Crystal; Case; Method; Remark; Result
(0001)-oriented Ru surface carrying 25% of a monolayer of O in hcp hollows with 2×2 ordering; reaction RuCp2 → Ru(C5H5)* + C5H5* (dissociative adsorption), A = 1.01 nm² per surface cell; r2SCAN+rVV10; the saddle covers only part of the step; "zero-point vibrational contribution to the activation energy out of the adsorbed precursor state -0.09 eV; ΔZPE of the transition state relative to the separated reactants -0.08 eV"
otherwise H-terminated 4H-SiC(0001) with bilayer steps; reaction H(g) + CH3* → CH2* + H2(g) (abstraction by a radical) at a surface C atom at a step's edge, H on an adjacent C, 2.62 nm² surface cell; r2SCAN+rVV10; -; "zero-point vibrational contribution to the activation energy out of the adsorbed precursor state -0.08 eV; ΔZPE of the transition state relative to the separated reactants -0.06 eV; zero-point energy correction to the adsorption energy before reaction 0.02 eV; zero-point correction to ΔE_rxn, from the separated reactants to the separated products -0.11 eV"
otherwise H-terminated Si(001)-(2×1); "reaction BH3(g) → BH2* + H* (dissociative adsorption; BH2 goes to the Ge atom and H to the Si atom) at the two atoms of one dimer (bare Si and bare Ge), A = 2.36 nm² per surface cell"; r2SCAN+rVV10; -; "zero-point vibrational contribution to the activation energy out of the adsorbed precursor state -0.05 eV; ΔZPE of the transition state relative to the separated reactants 0.06 eV; zero-point energy correction to the adsorption energy before reaction 0.11 eV"
fivefold site of GaF3(01-12); ligand transfer F* + Si(CH3)4 → CH3* + SiF(CH3)3, which hands CH3 to a top Ga atom (originally bonded to 5 F), surface area of 2.01 nm² per cell; r2SCAN+rVV10; -; "ZPE correction to E_a (from the adsorbed state) -0.02 eV; zero-point correction to the apparent activation barrier, measured from the separated reactants 0.00 eV; zero-point correction to the adsorption energy before reaction 0.02 eV; change in zero-point energy from the separated reactants to the separated products 0.00 eV"